Calculated properties

formula; system; theory; remark; activation barrier with respect to the separately adsorbed reactants [eV]
reaction Ni(CH2CHCH2)(Cp)* + H* → Ni(Cp)* + CH3CHCH2* on Ni/Si-terminated NiSi(111); -; optB88-vdW//rev-vdW-DF2; "the same calculation in rev-vdW-DF2 missed its lab check; the barrier may be far too high, as the path may not begin at the reactant's lowest pose; only an estimate, as no saddle converged"; 1.42
reaction of Ir(CH₂CHCHCH₂)* with O* forming Ir* and CH₂CHCHCH₂O* on Ir(211); -; rev-vdW-DF2; "this method missed its lab check; the saddle is only one stage's, and another may be higher; a much lower path may exist; DFT didn't follow the whole path"; 2.84
reaction CH₃CH(CH₃)NCHCHO* + O* → CH₃CH(CH₃)NCHCO* + OH* on the Ni(111) surface; -; r²SCAN+rVV10//rev-vdW-DF2; the same calculation in rev-vdW-DF2 missed its lab check; 1.14
the reaction Ru(CH3)Cp(CO)2* + O* → Ru(cyclo[CCHCHCHCH])(CH3)(CO)2* + OH* on Ru(0001); -; RPBE//rev-vdW-DF2; -; 1.36
reaction HCOOH* + I* → HCOO* + HI* on the Cu(111) surface; -; optB88-vdW//rev-vdW-DF2; "the same calculation in rev-vdW-DF2 missed its lab check; the top lies below the separated reactants or products"; 1.02
the reaction Rh(CH2CHCH2)* + O* → Rh(CH2CHCH)* + OH* on Rh(111); -; rev-vdW-DF2; this method missed its lab check; 1.33
the reaction HCOOH* + Cl* → HCOO* + HCl* on Mo(110) precovered with 5.3 Cl per nm²; 1.12 nm² cell; r²SCAN+rVV10//rev-vdW-DF2; "the same calculation in rev-vdW-DF2 missed its lab check on clean surfaces' barriers; the layer rearranges into a higher form than its reference, and a lower one may exist; only an estimate, as no saddle converged"; 0.95
reaction Al(CH3CH(CH2)CH3)3Cl* + TiCpCl2* → Al(CH3CH(CH2)CH3)2Cl* + Ti(CH3CH(CH2)CH3)CpCl2* on Al-terminated Al3Ti(110); -; r²SCAN+rVV10//rev-vdW-DF2; "the same calculation in rev-vdW-DF2 missed its lab check; may include the slab's own magnetism; further bonds break past the saddle"; 1.87
NH₃* + Br* reaction yielding NH₂* + HBr* on the Si-terminated (021) face of TiSi₂ in the C49 structure (axis convention a < c < b); -; RPBE//rev-vdW-DF2; -; 0.98
the reaction Mo(NH2)F2* + H* → Mo(NH2)F* + HF* on Mo/N-terminated β-Mo2N(001); -; optB88-vdW//rev-vdW-DF2; the same calculation in rev-vdW-DF2 missed its lab check; 1.62
the reaction Ni(CH2CHCH2)2* + H* → Ni(CH2CHCH2)* + CH3CHCH2* on Al/Ni-terminated NiAl(110); -; optB88-vdW//rev-vdW-DF2; the same calculation in rev-vdW-DF2 missed its lab check; 0.60
elementary step Nb(CH₃)₃Cl₂* + SiCl₃* → Nb(CH₃)₃Cl* + SiCl₄* on Si-terminated NbSi₂(101̄2); -; rev-vdW-DF2; "this method missed its lab check; the surface itself rearranges; only an estimate, as no saddle converged"; 1.51